First-principles data

Crystal; Case; Method; Remark; Result
bare Co(0001) slab; reaction RuCpEt(CO)2 → Ru(C5H5)(CO)2* + Et* (RuCpEt(CO)2 = dicarbonyl(cyclopentadienyl)(ethyl)ruthenium), 0.84 nm² of surface per supercell; rev-vdW-DF2//r2SCAN+rVV10; "r2SCAN+rVV10 missed its lab check on barriers; a lower path may exist; a structure isn't fully relaxed"; "activation barrier relative to the adsorbed state 0.58 eV; apparent activation energy relative to the separated reactants -1.42 eV"
amorphous HfO2 with 6.7×10¹⁴ OH/cm²; "reaction [C2H5O]* + Hf(NEtMe)4 → NEtMe* + [C2H5O]Hf(NEtMe)3 (Hf(NEtMe)4 = tetrakis(ethylmethylamido)hafnium) at a full inhibitor layer of ethanol (bound by EtOH + OH* → C2H5O* + H2O; 5.9 per nm²), 1.19 nm² slab cell, gas phase at 10 Pa"; transition-state theory on HSE06-D3(BJ)//r2SCAN+rVV10; "not checked against measurements; crowded by its periodic images; from a constrained structure, not a true saddle; one patch of a glass that a learned potential made; with estimated vibrations"; "log10(net TOF / s⁻¹) at 150 °C, without competing reactions -33.0; log10(net TOF / s⁻¹) at 250 °C, without competing reactions -28.1; log10(net TOF / s⁻¹) at 350 °C, without competing reactions -24.7"
(0001) surface of wurtzite CoO bearing 5.7 bridging OH groups per square nanometre, representing cobalt native oxide; "MoO2Cl2 adsorbed on a full inhibitor layer of butylphosphonic acid (bound by BuPO3H2 → PC4H10O3* + H*; 2.8 per nm²), less one molecule per cell,, 1.40 nm² slab cell, gas phase at 10 Pa"; transition-state theory on rev-vdW-DF2//r2SCAN+rVV10; "not checked against measurements; this method nearly closes the oxide's gap; with estimated vibrations"; log10 of the fractional coverage of physisorbed or chemisorbed intact molecules in equilibrium with the gas at 400 °C, not counting reactions -0.6
bare cubic TaN(100), distorted; "pentakis(dimethylamido)tantalum adsorbed on a full inhibitor layer of bis(dimethylamino)dimethylsilane (bound by SiMe2(NMe2)2 → SiC4H12N* + C2H6N*; 1.3 per nm²), 1.54 nm² cell"; transition-state theory on r2SCAN+rVV10; "not checked against measurements; its electronic state is in doubt; the ideal slab's distortion is peculiar to this cell; with estimated vibrations"; "kB T² d ln k_des/dT for molecular desorption at 250 °C 0.78 eV; log10 of the pre-exponential for desorption of the adsorbed molecule without reaction, in s⁻¹, at 250 °C 19.6; log10 of the molecular desorption rate constant in s⁻¹ at 150 °C 10.3; log10 of the molecular desorption rate constant in s⁻¹ at 250 °C 12.1"